First-principles data

At the rev-vdW-DF2 level, fluorite-type Al2Cu(110) (t_film = 6.1 Å) shows an average DOS within approximately ±0.2 eV of the Fermi level of 0.439 states/eV per atom.
According to DFT (PBEsol), B20 NiSi(001) (t_film = 9.0 Å) (remark: doubtful: it includes the strain energy of another functional's geometry) has a surface energy σ of 1.18 J m-2.
According to DFT (PBE), a (001) film of In (about 7 Å thick) has an average DOS within approximately ±0.2 eV of the Fermi level of 0.552 states/eV per atom.
At the RPBE level, the neutral point defect H_i in ZnSe (zinc selenide) (calculated in a cell of 32 atoms) shows a total spin magnetic moment of the cell of 0.926 Bohr magnetons and a largest atomic spin magnetic moment of 0.340 Bohr magnetons.